Simulation summary

With DFT (r2SCAN), we obtain for In substituting for Si ($\mathrm{In_{Si}}$) in Sc$_{6}$SiS$_{5}$ (C2/m) (1 of 4 replaced) a unit-cell edge length a of 6.468 Å, a b-axis length of 11.19 Å, a cell length c of 6.462 Å, a mean dopant-site bond length (CN = 6) of 2.744 Å and a volume change per atom of 0.880 %.
With DFT (r2SCAN), we obtain for the (100) face of double perovskite strontium copper tungstate (8.0 Å thick film) a net magnetic moment μ of 0.10 μ_B/atom.
With BEEF-vdW, we obtain for a neutral La-site vacancy ($\mathrm{V_{La}}$) (14-fold site) in SnAl$_{2}$La$_{5}$ (I4/mcm) (32-atom host supercell, chemical potentials taken from the elemental phases) (remark: doubtful: it includes the strain energy of another functional's geometry) a defect formation energy of 1.98 eV.
With DFT (r2SCAN), we obtain for Zr substituting for Ta ($\mathrm{Zr_{Ta}}$) in D022 tantalum trialuminide (1 of 9 replaced) a unit-cell edge length a of 3.845 Å, a cell length c of 8.558 Å, a mean dopant-site bond length (CN = 12) of 2.846 Å and a volume change per atom of 1.142 %.
Calculations on a neutral interstitial He atom ($\mathrm{He_{i}}$) in AgPd$_{7}$ (Fm$\bar{3}$m) (calculated in a cell of 32 atoms) with DFT (r2SCAN) yield an electronic DOS in a window of about ±0.4 eV centered on the Fermi energy of 1.279 states/eV per atom.
Calculations on Cu substituting for Cr ($\mathrm{Cu_{Cr}}$) in CrMoNb$_{6}$ (I4/mmm) (1 of 4 replaced) with hybrid DFT (HSE06) yield an electronic DOS in a window of about ±0.4 eV centered on the Fermi energy of 0.818 states/eV per atom.
Calculations on Sb substituting for Ge ($\mathrm{Sb_{Ge}}$) in Ba$_{4}$GeTeI$_{2}$ (P2/m) (1 of 4 replaced) with hybrid DFT (HSE06) (remark: doubtful: it includes the strain energy of another functional's geometry) yield a substitution energy E$_{sub}$ of -1.57 eV.
With DFT (r2SCAN), we obtain for the (110) face of Si$_{2}$CGe (Fmm2) (8.1 Å thick film) an ionization potential (IP) of 4.70 eV.